Simulation summary

[MACE-MPA-0 (machine-learned potential)] WRh2Ga (I4/mmm) (remark: without LO-TO splitting): highest-frequency Γ mode without LO–TO splitting = 205 1/cm
[MACE-MPA-0 (machine-learned potential)] CeMnCuGe2 (I-4m2): bulk modulus B = 85 GPa
[PBEsol+D3] K2AgAuCl5F (Fmm2): formation energy per atom = -1.28 eV per atom
[HSE06] UPS (P4/nmm) (remark: doubtful): formation energy per atom = -1.61 eV per atom
[B3LYP] Sr3Pb3N2Bi2 (P-3m1), at 2 GPa (remark: doubtful): calculated band gap = 0.62 eV
[PBEsol] W5Te8 (C2/m), +0.75% uniaxial strain along [001]: calculated band gap = 0.00 eV
[r2SCAN] Co4AsP3O4 (Cm): volumetric mass density = 5.927 g/cc, mean NN distance = 1.806 Å, unit cell dimension a = 8.379 Å, b lattice parameter = 6.242 Å, c-axis length = 6.526 Å, conventional-cell β = 129.9 deg
[r2SCAN] InGaAl8As4P6 (Pm), +0.75% biaxial strain in the (001) plane: m_h* (harmonic average over directions) = 0.301 mₑ, strain energy = 1.411 meV atom⁻¹, average in-plane stress (σ_xx + σ_yy)/2 (tensile > 0) = 1.365 GPa
[BEEF-vdW] Zr2MoSi2 (P4/mbm): V/N = 17.2 Å3/atom
[r2SCAN] lead tetroxide (P4_2/mbc), -2.4% uniaxial strain along [110]: electron effective mass = 0.38 mₑ
[LDA] TiTaIrNi5 (Pmm2) (remark: doubtful: it includes the strain energy of another functional's geometry): formation energy per atom = -0.48 eV per atom
[PBEsol+U+SOC] RbPrS2 (R-3m): net magnetization = 0.48 μB/atom
[HSE06] PdCo3GeSi3 (R3), at 10 GPa: calculated band gap = 0.00 eV
[LDA] Mo4GaGeC2 (P-6m2), -4.5% uniaxial strain along [0001]: calculated band gap = 0.00 eV
[HSE06] Fe2ZnAl (I4/mmm), spins alternating (110) planes: net magnetization = 0.12 μB/atom
[LAK] monoclinic silver(I) carbonate, +1.5% uniaxial strain along [100], other dimensions held (remark: doubtful): m_h* (harmonic average over directions) = 1.291 mₑ